First-principles data

formula & system & theory & remark & result \\
\hline
isolated La⁰–Os⁰ atom pair & lowest-lying state found, unrestricted orbitals & scalar-relativistic MP2 & less sure, as one determinant describes the pair poorly; unlike r2SCAN's & net number of unpaired electrons at 0.8 Å 1 \\
isolated Cl⁰–Tc⁰ atom pair & lowest-lying state found, unrestricted orbitals & scalar-relativistic PBE0 & unlike r2SCAN's & net number of unpaired electrons at 1.3 Å 0.00; net number of unpaired electrons at 1.4 Å 2 \\
isolated As⁰–Hg⁰ atom pair & lowest-lying state found, unrestricted orbitals & scalar-relativistic r2SCAN & - & net number of unpaired electrons at 1.5 Å 1; net number of unpaired electrons at 1.6 Å 1; net number of unpaired electrons at 1.8 Å 1; net number of unpaired electrons at 2 Å 1; net number of unpaired electrons at 2.2 Å 3; net number of unpaired electrons at 2.4 Å 3 \\
an isolated pair of neutral Kr and Sn atoms & lowest electronic state found, spin-unrestricted & scalar-relativistic r2SCAN & - & net number of unpaired electrons at 0.3 Å 2; net number of unpaired electrons at 0.35 Å 2; net number of unpaired electrons at 0.4 Å 2; net number of unpaired electrons at 0.45 Å 4; net number of unpaired electrons at 0.5 Å 4; net number of unpaired electrons at 0.6 Å 4 \\
isolated Zn⁰–Y⁰ atom pair & lowest-lying state found, unrestricted orbitals & scalar-relativistic CCSD(T) & unlike r2SCAN's & net number of unpaired electrons at 0.6 Å 3; net number of unpaired electrons at 1.2 Å 1; net number of unpaired electrons at 1.3 Å 1; net number of unpaired electrons at 1.4 Å 1; net number of unpaired electrons at 2.6 Å 1 \\
isolated C⁰–Kr⁰ atom pair & lowest-lying state found, unrestricted orbitals & scalar-relativistic r2SCAN & - & net number of unpaired electrons at 1.5 Å 2; net number of unpaired electrons at 1.6 Å 2; net number of unpaired electrons at 1.8 Å 2; net number of unpaired electrons at 2 Å 2; net number of unpaired electrons at 2.2 Å 2; net number of unpaired electrons at 2.4 Å 2 \\
isolated Rh⁰–Au⁰ atom pair & lowest-lying state found, unrestricted orbitals & scalar-relativistic CCSD(T) & unlike r2SCAN's & net number of unpaired electrons at 1.6 Å 0.00 \\
isolated N⁰–Ar⁰ atom pair & lowest-lying state found, unrestricted orbitals & scalar-relativistic r2SCAN & - & net number of unpaired electrons at 2.4 Å 3; net number of unpaired electrons at 2.6 Å 3; net number of unpaired electrons at 2.8 Å 3; net number of unpaired electrons at 3 Å 3 \\
isolated F⁰–Pt⁰ atom pair & lowest-lying state found, unrestricted orbitals & scalar-relativistic r2SCAN & - & net number of unpaired electrons at 1.2 Å 1; net number of unpaired electrons at 1.3 Å 1; net number of unpaired electrons at 1.4 Å 1; net number of unpaired electrons at 1.5 Å 1; net number of unpaired electrons at 1.6 Å 1 \\
isolated Ne⁰–Na⁰ atom pair & lowest-lying state found, unrestricted orbitals & scalar-relativistic r2SCAN & - & net number of unpaired electrons at 1.4 Å 1; net number of unpaired electrons at 1.5 Å 1; net number of unpaired electrons at 1.6 Å 1; net number of unpaired electrons at 1.8 Å 1; net number of unpaired electrons at 2 Å 1; net number of unpaired electrons at 2.2 Å 1 \\
isolated Sc⁰–Nb⁰ atom pair & lowest-lying state found, unrestricted orbitals & scalar-relativistic PBE0 & unlike r2SCAN's & net number of unpaired electrons at 1.2 Å 2; net number of unpaired electrons at 1.3 Å 2; net number of unpaired electrons at 1.4 Å 2; net number of unpaired electrons at 1.5 Å 2; net number of unpaired electrons at 1.6 Å 2; net number of unpaired electrons at 1.8 Å 2 \\
isolated Sc⁰–Fe⁰ atom pair & lowest-lying state found, unrestricted orbitals & scalar-relativistic r2SCAN & - & net number of unpaired electrons at 0.2 Å 3; net number of unpaired electrons at 0.25 Å 1; net number of unpaired electrons at 0.3 Å 1; net number of unpaired electrons at 0.35 Å 1; net number of unpaired electrons at 0.4 Å 3; net number of unpaired electrons at 0.45 Å 3 \\
isolated Zn⁰–Zr⁰ atom pair & lowest-lying state found, unrestricted orbitals & scalar-relativistic r2SCAN & - & net number of unpaired electrons at 0.3 Å 2; net number of unpaired electrons at 0.35 Å 2; net number of unpaired electrons at 0.4 Å 2; net number of unpaired electrons at 0.45 Å 2; net number of unpaired electrons at 0.5 Å 2; net number of unpaired electrons at 0.6 Å 4 \\
isolated Ne⁰–Fe⁰ atom pair & lowest-lying state found, unrestricted orbitals & scalar-relativistic r2SCAN & - & net number of unpaired electrons at 1.8 Å 4; net number of unpaired electrons at 2 Å 4; net number of unpaired electrons at 2.2 Å 4; net number of unpaired electrons at 2.4 Å 4; net number of unpaired electrons at 2.6 Å 4; net number of unpaired electrons at 2.8 Å 4 \\
isolated Fe⁰–Te⁰ atom pair & lowest-lying state found, unrestricted orbitals & scalar-relativistic Hartree-Fock & unlike r2SCAN's & net number of unpaired electrons at 1 Å 0.00; net number of unpaired electrons at 1.2 Å 4; net number of unpaired electrons at 1.5 Å 4 \\
isolated S⁰–Pt⁰ atom pair & lowest-lying state found, unrestricted orbitals & scalar-relativistic r2SCAN & - & net number of unpaired electrons at 1.3 Å 2; net number of unpaired electrons at 1.4 Å 2; net number of unpaired electrons at 1.5 Å 2; net number of unpaired electrons at 1.6 Å 2; net number of unpaired electrons at 1.8 Å 2; net number of unpaired electrons at 2 Å 2 \\
isolated Se⁰–Re⁰ atom pair & lowest-lying state found, unrestricted orbitals & scalar-relativistic LDA & unlike r2SCAN's & net number of unpaired electrons at 0.4 Å 1; net number of unpaired electrons at 1.8 Å 1; net number of unpaired electrons at 2 Å 3; net number of unpaired electrons at 2.2 Å 3 \\
isolated Ru⁰–Pd⁰ atom pair & lowest-lying state found, unrestricted orbitals & scalar-relativistic LDA & unlike r2SCAN's & net number of unpaired electrons at 1.8 Å 2 \\
isolated Ti⁰–Ag⁰ atom pair & lowest-lying state found, unrestricted orbitals & scalar-relativistic Hartree-Fock & unlike r2SCAN's & net number of unpaired electrons at 0.5 Å 3 \\
isolated P⁰–Pd⁰ atom pair & lowest-lying state found, unrestricted orbitals & scalar-relativistic LDA & unlike r2SCAN's & net number of unpaired electrons at 0.25 Å 3; net number of unpaired electrons at 1.3 Å 1; net number of unpaired electrons at 1.4 Å 1; net number of unpaired electrons at 1.5 Å 1; net number of unpaired electrons at 1.6 Å 1; net number of unpaired electrons at 1.8 Å 1 \\